Calculated properties

| Compound | Symmetry | Method | Result |
|---|---|---|---|
| LaY₆Se₈ | Fm-3m | r2SCAN+rVV10 | Im ε_inter at ħω = 0.5 eV 22; Im ε_inter at ħω = 0.75 eV 7.6; Im ε_inter at ħω = 1 eV 3.0; Im ε_inter at ħω = 1.25 eV 1.7; Im ε_inter at ħω = 1.5 eV 1.1; Im ε_inter at ħω = 2 eV 1.4 |
| Rh₂Zn₂Al₇ | C2/m | DFT (r2SCAN) | Im ε_inter at ħω = 3 eV 19; Im ε_inter at ħω = 5 eV 9.4 |
| Ca₂Ta₂O₆F | Fd-3m | DFT (r2SCAN) | Im ε_inter at ħω = 0.5 eV 8.4; Im ε_inter at ħω = 0.75 eV 5.4; Im ε_inter at ħω = 1 eV 0.38; Im ε_inter at ħω = 1.25 eV 0.14; Im ε_inter at ħω = 1.5 eV 0.16; Im ε_inter at ħω = 2 eV 0.23 |
| Ba₃Ag₄Al₄ | I-43m | DFT (r2SCAN) | Im ε_inter at ħω = 0.5 eV 38; Im ε_inter at ħω = 0.75 eV 40; Im ε_inter at ħω = 1 eV 39; Im ε_inter at ħω = 1.25 eV 25; Im ε_inter at ħω = 1.5 eV 22; Im ε_inter at ħω = 2 eV 18 |
| IrAuSn₂ | P-3m1 | DFT (r2SCAN) | Im ε_inter at ħω = 0.5 eV 22; Im ε_inter at ħω = 0.75 eV 19; Im ε_inter at ħω = 1 eV 19; Im ε_inter at ħω = 1.25 eV 20; Im ε_inter at ħω = 1.5 eV 22; Im ε_inter at ħω = 2 eV 16 |
| LaRh2Zn4 | P42/mnm | DFT (r2SCAN) | Im ε_inter at ħω = 0.5 eV 32; Im ε_inter at ħω = 0.75 eV 39; Im ε_inter at ħω = 1 eV 44; Im ε_inter at ħω = 1.25 eV 36; Im ε_inter at ħω = 1.5 eV 27; Im ε_inter at ħω = 2 eV 21 |
| La₂Ni₂Zn | Immm | DFT (r2SCAN) | Im ε_inter at ħω = 3 eV 15; Im ε_inter at ħω = 5 eV 4.9 |
| VRuIr | Cmcm | DFT (r2SCAN) | Im ε_inter at ħω = 0.5 eV 104; Im ε_inter at ħω = 0.75 eV 75; Im ε_inter at ħω = 1 eV 64; Im ε_inter at ħω = 1.25 eV 49; Im ε_inter at ħω = 1.5 eV 42; Im ε_inter at ħω = 2 eV 42 |
| Hf₂RuAl₃ | R-3m | DFT (r2SCAN) | Im ε_inter at ħω = 3 eV 12; Im ε_inter at ħω = 5 eV 9.0 |
| ScMgAuIn | F-43m | DFT (r2SCAN) | Im ε_inter at ħω = 0.5 eV 19; Im ε_inter at ħω = 0.75 eV 35; Im ε_inter at ħω = 1 eV 36; Im ε_inter at ħω = 1.25 eV 22; Im ε_inter at ħω = 1.5 eV 14; Im ε_inter at ħω = 2 eV 11 |
| Sr₂CeBiO₆ | P2₁/c | DFT (r2SCAN) | Im ε_inter at ħω = 3 eV 0.93; Im ε_inter at ħω = 5 eV 4.6 |
| Y₂PdSb₂ | P6₃mc | r2SCAN+rVV10 | Im ε_inter at ħω = 3 eV 9.9; Im ε_inter at ħω = 5 eV 9.7 |
| PtAg₂Zn₃ | Cmmm | DFT (r2SCAN) | Im ε_inter at ħω = 0.5 eV 89; Im ε_inter at ħω = 0.75 eV 43; Im ε_inter at ħω = 1 eV 21; Im ε_inter at ħω = 1.25 eV 12; Im ε_inter at ħω = 1.5 eV 7.1; Im ε_inter at ħω = 2 eV 3.4 |
| Y2TiMnSi2 | P-4m2 | DFT (r2SCAN) | Im ε_inter at ħω = 3 eV 12; Im ε_inter at ħω = 5 eV 7.3 |
| Mg₃Au₂Zn₂P₄ | P-3m1 | DFT (r2SCAN) | Im ε_inter at ħω = 0.5 eV 16; Im ε_inter at ħω = 0.75 eV 15; Im ε_inter at ħω = 1 eV 8.2; Im ε_inter at ħω = 1.25 eV 5.5; Im ε_inter at ħω = 1.5 eV 4.3; Im ε_inter at ħω = 2 eV 8.6 |
| V₂NiRh | P4/mmm | DFT (r2SCAN) | Im ε_inter at ħω = 0.5 eV 53; Im ε_inter at ħω = 0.75 eV 37; Im ε_inter at ħω = 1 eV 34; Im ε_inter at ħω = 1.25 eV 41; Im ε_inter at ħω = 1.5 eV 49; Im ε_inter at ħω = 2 eV 36 |